DFT results

Crystal  Symmetry  System  Functional  V/N [Å^3/atom]
Pb$_2$SnS$_2$Te  P$\bar{3}$m1  uniaxial strain ∥ [0001]: +1.2%  r2SCAN  28.6